Simulation summary

Crystal & Symmetry & Method & Result \\
\hline
PaO(BO3) & Pmma & HSE & calculated minimum direct band gap 4.94 eV \\
orthorhombic AlSi4C4N & Pmn21 & r²SCAN & net magnetization 0.00 μ_B/atom \\
(0001) rhombohedral Au7Hg surface & R-3m & r²SCAN & WF 4.48 eV \\
orthorhombic BaMgHfSe4 & Pnma & r²SCAN & calculated energy gap 1.24 eV \\
hexagonal ScZr2N3 & P63mc & r²SCAN & incompressibility 242 GPa \\
cubic YZrAs2 & Fd-3m & r²SCAN & mean atomic volume 22.2 Å^3/atom \\
tetragonal Pd4Cd3Al & P4/mmm & r²SCAN & ΔEf -0.54 eV per atom \\
triclinic CaBi6O4(PO4)4 & P-1 & r²SCAN & incompressibility 69 GPa \\